Computed values

Within DFT-r2SCAN, an O atom (bonded to 2 Ga and 1 Zn; 2.88 Å from the defect) at an O vacancy (charge 0; the missing O was bonded to 3 In and 1 Ga; nearest metals In at 2.2 Å, Ga at 2.2 Å, In at 2.4 Å, In at 2.8 Å and In at 3.0 Å) in low-density non-crystalline InGaZnO₄ (mass density 5.53 g/cm³) (remark: not checked against measurements; a learned potential made the glass; with the core hole its sign may differ) is found to have an O 1s BE shift (initial state only) vs. mean O BE of the defect-free film of 0.54 eV and an initial-state oxygen 1s core-electron binding energy minus that of the same atom without the defect of 0.37 eV. a freestanding ZrO₂ membrane with (101) faces and 8 cation layers, derived from the polar oIII polymorph (Pca2_1) (ε_biaxial = -1.5%, bare slab, polar axis ∥ [001], +/− faces defined by as-cut P) was studied in one-shot HSE06 on r2SCAN+rVV10 orbitals and geometries (remark: not checked against measurements; the film left that phase as it relaxed, and what it became depends on the search), where its slab excess energy over the equally strained bulk, divided by the combined area of both faces equals 1.704 J m-2 and its E − E_bulk(monoclinic P21/c, unstrained) equals 556.5 meV per cation. Within DFT-r2SCAN, W (Im-3m) (under a constant hydrostatic pressure of 4 GPa, in tension along [100], other stresses relaxed, stress and strain counted from the hydrostatic state) is found to have a lateral strain ε_lat normal to the plane containing the load axis and [010] at 1% longitudinal tensile strain of -0.3 %, a lateral strain ε_lat normal to the plane containing the load axis and [010] at 2.5% longitudinal tensile strain of -0.7 %, a lateral strain ε_lat normal to the plane containing the load axis and [010] at 5% longitudinal tensile strain of -1.3 %, a lateral strain ε_lat normal to the plane containing the load axis and [010] at 7.5% longitudinal tensile strain of -2.0 %, a lateral strain ε_lat normal to the plane containing the load axis and [010] at 10% longitudinal tensile strain of -2.8 % and a lateral strain ε_lat normal to the plane containing the load axis and [010] at 12.5% longitudinal tensile strain of -3.6 %. H₂O₂ on Ir(111) with one fcc-hollow O per four surface Ir atoms in a (2×2) arrangement (coverage 0.98 per nm², reacted: split into 2 × OH (on Ir), 1 O-O bond opened) was studied in vdW-DF2 (remark: not checked against measurements; other products may be lower), where its adsorption energy of the reacted state relative to the gas-phase molecule (negative if exothermic) equals -2.80 eV. An O atom (bonded to 3 In and 1 Zn at 2.10 to 2.17 Å) in amorphous In-Ga-Zn-O (In:Ga:Zn = 4:2:3) (quenched sample no. 3, free of defects) was studied in DFT-r2SCAN (remark: such values missed their lab check; a learned potential made the glass), where its ¹⁷O quadrupole coupling constant (C_Q) equals 2.73 MHz and its ηQ equals 0.27. Within RPBE, a single Ru adatom on Ru(0001) with 25% of the surface-layer atoms replaced by In (remark: the same calculation in r2SCAN+rVV10 missed its lab check on metal adatoms; the added element's arrangement is assumed) is found to have an energy change on adsorbing an isolated atom on the surface (negative if bound) of -4.724 eV. ScNi2Ga (Fm-3m) (r2SCAN structure) was studied in HSE06 + Boltzmann transport with a constant mean free path (remark: the same calculation in r2SCAN missed its lab check), where its ordinary low-field Hall coefficient RH at 295 K (negative for electrons) equals 0.959 ×10⁻¹⁰ m³/C. One NH3 molecule in organosilicate glass (SiCOH) with CH2 as a quarter of its bridges (modelled as Si32C16O48H32) was studied in transition-state theory on r2SCAN on r2SCAN+rVV10 geometries (remark: not checked against measurements; the glass is a bond-switching model; may hold only below about 10^4 Pa; uncertain by an order of magnitude or more; a real film may be far more permeable; in some cells a lower path may be missing, or the top is approximate, as no saddle converged, or what the saddle joins is unconfirmed), where its log10 permeability in mol/(m s Pa) at 25 °C (dilute-gas limit, median of 5 cells) equals -24.9. Within ωB97M-V//r2SCAN+rVV10, a full inhibitor layer of methanethiol (bound by MeSH + OH* → CH3S* + H2O) on amorphous HfO2 with 6.7 OH per nm² (1.19 nm² cell, 3.3 molecules per nm²) (remark: r2SCAN+rVV10 missed its lab check on layers' densities and losses; one patch of a glass that a learned potential made) is found to have a mean ΔEr per molecule of 0.10 eV and an adsorption reaction energy of the weakest-bound molecule in the layer (negative = exothermic) of 0.31 eV. NH₃-assisted hydrolysis of the Si-Br bond of Si(SiH₃)₃-Br (cluster model of halogen-etched Si) in water (explicit solvation by 3 extra waters, 1 molar etchant, direct channel, not via an adduct) was studied in ωB97M-V/SMD//B3LYP-D4 (remark: this method missed its lab check; rough, as its top isn't a saddle), where its ΔG‡(25 °C, largest rise from reactants or any earlier minimum) equals 29.7 kJ/mol, its log10 of the pseudo-first-order Eyring rate constant per bond in s⁻¹ at 25 °C and 1 mol/L etchant equals 7.6 and its log10 k_Eyring (second order, per bond, k in L mol⁻¹ s⁻¹, dilute limit, 25 °C) equals 7.6. Within transition-state theory on optB88-vdW//r2SCAN+rVV10, HfI4 adsorbed on Si(100) (2×1) reconstructed surface with every dimer atom capped by one H (in-plane cell area 1.18 nm²) (remark: not checked against measurements) is found to have a log10 of the rate constant for non-dissociative desorption in s⁻¹ at 150 °C of 11.2 and a log10 of the rate constant for non-dissociative desorption in s⁻¹ at 250 °C of 12.4. C₂H₆ on Mo(321) was studied in r2SCAN+rVV10//rev-vdW-DF2 (remark: the same calculation in rev-vdW-DF2 missed its lab check), where its Ead (negative = bound) equals -0.51 eV and its formation energy (reference species: CH₄(g), H₂(g)) equals 0.30 eV. Within r2SCAN + transition-state theory with r2SCAN vibrations, Al5W (P6322) (0.2 at.% excess W) (remark: this method missed its lab check on diffusion in compounds; a lower path may exist) is found to have an Arrhenius activation energy of the basal-plane mass-transport diffusion coefficient of W (not the tracer coefficient) at 300 °C of 2.89 eV, a lg(D⊥c/(cm²/s)) of W, net-transport non-tracer diffusivity, T = 100 °C of -42.6, a lg(D⊥c/(cm²/s)) of W, net-transport non-tracer diffusivity, T = 300 °C of -29.0, a lg(D⊥c/(cm²/s)) of W, net-transport non-tracer diffusivity, T = 400 °C of -25.2, an in-plane (basal) D0 for net mass transport of W, non-tracer of 0.0003 cm²/s and an activation volume of the non-tracer, net-transport diffusivity of W within the ab plane of 0.91 atomic volumes. Within DFT-r2SCAN, Al (Fm-3m) (in shear on (111) along [-1-12], other stresses relaxed) is found to have a length of the most stretched Al–Al bond at 0% shear strain of 2.820 Å, a length of the most stretched Al–Al bond at 1.4% shear strain of 2.830 Å, a length of the most stretched Al–Al bond at 3.5% shear strain of 2.846 Å, a length of the most stretched Al–Al bond at 7% shear strain of 2.879 Å, a length of the most stretched Al–Al bond at 10.5% shear strain of 2.919 Å and a length of the most stretched Al–Al bond at 14% shear strain of 2.966 Å. Al(hfac)(CH3)2 adsorbed on Cu(111) (hfac: hexafluoroacetylacetonate) was studied in r2SCAN+rVV10//rev-vdW-DF2 (remark: the same calculation in rev-vdW-DF2 missed its lab check), where its Ead (negative = bound) equals -0.83 eV and its formation energy w.r.t. Al(s) + CH₄(g) + H₂O(g) + HF(g) + H₂(g) equals 9.13 eV. Within ωB97X-D3(BJ), gaseous WClBr3 (name: tribromochlorotungsten) is found to have a W-Cl internuclear distance of 2.240 Å, a distance from the tungsten centre to a ligand bromine atom of 2.380 Å, a bromine–tungsten–bromine angle of 109 ° and an angle Br-W-Cl of 110 °. Mo(CO)6 adsorbed on model native oxide of Mo: a-MoO₃, 4.1 OH nm⁻² (1.46 nm² supercell, gas pressure 10 Pa) was studied in transition-state theory on rev-vdW-DF2//r2SCAN+rVV10 (remark: not checked against measurements; one patch of a glass that a learned potential made), where its log10(equilibrium coverage) of the molecularly adsorbed species at 250 °C, as a fraction of sites and with reactions neglected equals -8.0. the first intermediate in the aqueous cleavage of the Si-O bond of SiF3-OAs(OH)2 (a cluster model of arsenic-doped oxide) by F⁻ (3 further explicit waters, etchant at 1 mol/L, associative path; at this point: adduct) was studied in B3LYP-D4/C-PCM, where its length of the Si–O bond to the leaving group equals 1.644 Å. The Ruᵢ defect in B3 AlP was studied in DFT-r2SCAN (remark: the spin is unsure; a lower state may be missing), where its unpaired-spin count for q = +2 equals 0.0, its unpaired-spin count for q = +1 equals 1, its unpaired-spin count for q = 0 equals 2, its unpaired-spin count for q = -2 equals 0.0, its local magnetic moment on the Ru atom in charge state +1, within its PAW sphere equals 0.71 μB and its local magnetic moment on the Ru atom in charge state 0, within its PAW sphere equals 1.38 μB. Within r2SCAN+rVV10//rev-vdW-DF2, the reaction Zr(N(CH3)2)(Cp)* → Zr(Cp)* + N(CH3)2* on Si-terminated ZrSi2(021) (axes c < a < b) (remark: this method puts whole depositions too far uphill) is found to have a ΔE of reaction with adsorbates at infinite separation of -0.79 eV. Within DFT-r2SCAN, RhAl (CsCl prototype), Σ5 (310)[001] symmetric tilt GB, Mo on Al site (segregation site: most open Al, boundary area per solute atom = 0.84 nm²) (remark: not checked against measurements) is found to have an energy change on moving the solute from a substitutional site in bulk RhAl to the segregation site of -1.30 eV. Within r2SCAN + Landauer transport, the Σ3 (111)[1-10] symmetric tilt grain boundary in rock-salt TiN (remark: this method missed its lab check on pure metals' clean boundaries) is found to have an ASR (area-specific resistance) of 0.534 fΩ m², a mean reflection coefficient for electrons of 41.3 % and an areal Landauer conductance of 0.7745 ×10¹⁵ S/m². Within PBE0-D3(BJ)//ωB97X-D3(BJ), the gas-phase dissociative ionization e⁻ + C2H5Br → CH2BrCH2⁺ (rearranged) + H + 2 e⁻ (parent molecule: bromoethane) is found to have a thermochemical threshold at 0 K of 11.72 eV. a 5-layer stack of BN in Ab Ca Ab Ba Ab stacking (site order: bottom to top, uppercase = anion) was studied in r2SCAN+rVV10 (remark: not checked against measurements), where its VB maximum position w.r.t. the vacuum above the slab (at 0.95 of the Γ→K segment) equals -6.015 eV, its layer 1 character of the valence-band maximum (bottom layer = 1) equals 14 %, its layer 2 character of the valence-band maximum (bottom layer = 1) equals 78 %, its layer 3 character of the valence-band maximum (bottom layer = 1) equals 7 %, its layer 4 character of the valence-band maximum (bottom layer = 1) equals 1 % and its layer 5 character of the valence-band maximum (bottom layer = 1) equals 0.00 %. the Y–Ir pair (neutral atoms, isolated) (lowest-lying state found, measured from the free-atom dissociation limit) was studied in scalar-relativistic Hartree-Fock (remark: not checked against measurements; lacks spin-orbit coupling, which matters here), where its pair interaction energy at an interatomic distance of 1.1 Å equals 142.9 eV, its pair interaction energy at an interatomic distance of 1.2 Å equals 87.90 eV, its pair interaction energy at an interatomic distance of 1.3 Å equals 53.71 eV, its pair interaction energy at an interatomic distance of 1.4 Å equals 32.24 eV, its pair interaction energy at an interatomic distance of 1.5 Å equals 18.81 eV and its pair interaction energy at an interatomic distance of 1.6 Å equals 10.55 eV. Within HSE06 on r2SCAN geometries, an O atom (bonded to 3 In; 3.08 Å from the defect) at interstitial H (charge -1; as a hydroxyl; nearest metals Zn at 2.4 Å, Ga at 2.5 Å, In at 2.5 Å, In at 3.0 Å and Ga at 3.2 Å) in amorphous In-Ga-Zn-O (In:Ga:Zn = 2:2:1) (remark: such values missed their lab check; a learned potential made the glass; it may ionize in a larger cell; metals trap two of the electrons, and in HSE06 such forms are almost never as stable as charge +1) is found to have a ¹⁷O quadrupole coupling constant (C_Q) of 4.79 MHz. Within r2SCAN on HSE06 geometries, Fe on In's site in bixbyite In2O3 (Ia-3) (charge +1, spin 2, on the In site with 6 O at a mean 2.19 Å, about C2 symmetry, nucleus: In with 6 O at 2.12 to 2.39 Å, 3.85 Å from the atom with the most spin, mean of 2 alike) is found to have a ¹¹⁵In nuclear quadrupole coupling constant of 239 MHz and a net unpaired spin inside the atomic Voronoi polyhedron of 0.003 electrons. Within transition-state theory on ωB97M-V//r2SCAN+rVV10 with a CCSD(T) cluster correction, the reaction GaCl3(g) + H* → GaCl2* + HCl(g) (exchange with a surface group; the two bonds swap partners) at a surface Ge atom next to Si on H-terminated Si(001)-(2×1) (in-plane supercell area 2.36 nm²) (remark: not checked against measurements) is found to have a log10(k/s⁻¹) from the adsorbed state at 800 °C of 7.3 and a log10(k/s⁻¹) from the adsorbed state at 1000 °C of 8.2. the gas-phase dissociative electron attachment e⁻ + BMe(OEt) → BMe + OEt⁻ was studied in CCSD(T)//ωB97X-D3(BJ) (remark: not checked against measurements), where its thermochemical threshold at 0 K equals 2.94 eV. [Fe(NO₃)(OH)(H₂O)₄]⁺(aq) (octahedral, sextet, ligand bound by 1 O; ligand, in any protonation state: nitrate) was studied in ωB97M-V/SMD//B3LYP-D4 with no outer waters (remark: a structure keeps a stray imaginary mode), where its ligand O–Fe Wiberg bond order equals 0.25, its WBI of the Fe–O(hydroxide) bond equals 0.71, its WBI_min(Fe–OH2) equals 0.18 and its maximum Fe–OH₂ Wiberg bond index equals 0.21. The reaction SiH2Cl2(g) → SiH2Cl* + Cl* (dissociative adsorption; SiH2Cl goes to the Ge atom and Cl to the Si atom) at the two atoms of one dimer (bare Si and bare Ge) on strained Si₀.₇₅Ge₀.₂₅(001)-(2×1):H, lattice-matched in plane to Si (−1.0%), with the reaction site excluded from the H coverage (in-plane supercell area 2.36 nm²) was studied in transition-state theory on ωB97M-V//r2SCAN+rVV10 (remark: r2SCAN+rVV10 missed its lab check on barriers; a barrierless path may exist; one random arrangement of the alloy), where its log10(k/s⁻¹) from the adsorbed state at 800 °C equals 10.7 and its log10(k/s⁻¹) from the adsorbed state at 1000 °C equals 10.8. Within transition-state theory on optB88-vdW//r2SCAN+rVV10, the reaction Ru(tmm)(CO)3 → Ru(tmm)(CO)2* + CO* (Ru(tmm)(CO)3 = tricarbonyl(trimethylenemethane)ruthenium) at a full inhibitor layer of acetylacetone (enol) (bound by Hacac → C5H7O2* + ½ H2; 2.4 per nm²), less one molecule per cell, on bare (111) face of platinum (1.67 nm² supercell, gas pressure 10 Pa) (remark: not checked against measurements; the product can fall back, so it assumes a further step that takes 1 s; with estimated vibrations) is found to have a log10 of the net turnover frequency in s⁻¹ at 150 °C, neglecting competing reactions of -2.5, a log10 of the net turnover frequency in s⁻¹ at 250 °C, neglecting competing reactions of -1.7 and a log10 of the net turnover frequency in s⁻¹ at 350 °C, neglecting competing reactions of -1.2.